{"formula": "Sb2AsTe", "sg": "#166", "xc": "r2SCAN+SOC", "remark": "doubtful: it includes the strain energy of another functional's geometry", "heat of formation [eV per atom]": 0.07}
{"formula": "In2AsAl2P5", "sg": "#119", "xc": "HSE06", "remark": "doubtful: it includes the strain energy of another functional's geometry", "heat of formation [eV per atom]": -0.27}
{"formula": "β-MoSi2", "sg": "P6222", "case": "+1.6% biaxial strain in the (10-10) plane, other dimensions held", "xc": "HSE06", "calculated Eg^dir [eV]": 1.120, "energy relative to the unstrained structure [meV atom⁻¹]": 11.79, "direction-averaged in-plane stress σip (positive for tension) [GPa]": 8.858}
{"formula": "LaGdGeN2O2", "sg": "#156", "xc": "B3PW91", "largest on-site spin moment [Bohr magnetons]": 6.836}